DFT results

- CsBa2F5 (I4/mmm): r2SCAN calculated energy band gap 6.65 eV
- ordered Cs0.5K0.5C4N3 (Cm): PET-MAD-S 1.6 (machine-learned potential) atomic volume 20.2 Å^3/atom
- Cd2PbS2Se (P1), lattice parameters set to Cd2HgS2Se values: LDA calculated energy band gap 0.64 eV
- Sr2Zn2Sb2O (P63/mmc): AM05 formation enthalpy -1.13 eV atom⁻¹